Calculations on Rb2YF5 (space group Pnma) with r2SCAN with spin–orbit coupling yield a spin-orbit-induced spin splitting in the valence band of 0.00 meV, a valence-band spin-splitting strength αv of 0.00 eV Å, an energy separation of the spin-split conduction bands of 0.00 meV and a conduction band spin splitting parameter αc of 0.00 eV Å.

Calculations on LiGeF5 (space group C2/c) with r2SCAN with spin–orbit coupling yield a spin-orbit-induced spin splitting in the valence band of 0.00 meV, a valence-band spin-splitting strength αv of 0.00 eV Å, an energy separation of the spin-split conduction bands of 0.00 meV and a conduction band spin splitting parameter αc of 0.00 eV Å.

With r2SCAN with spin–orbit coupling, we obtain for C4H8N10O4 (space group P2_1/c, monoclinic) a spin-orbit-induced spin splitting in the valence band of 0.00 meV, a valence-band spin-splitting strength αv of 0.00 eV Å, an energy separation of the spin-split conduction bands of 0.00 meV and a conduction band spin splitting parameter αc of 0.00 eV Å.

With r2SCAN with spin–orbit coupling, we obtain for La3SnO6 (space group R-3, rhombohedral) a spin-orbit-induced spin splitting in the valence band of 0.00 meV, a valence-band spin-splitting strength αv of 0.00 eV Å, an energy separation of the spin-split conduction bands of 0.00 meV and a conduction band spin splitting parameter αc of 0.00 eV Å.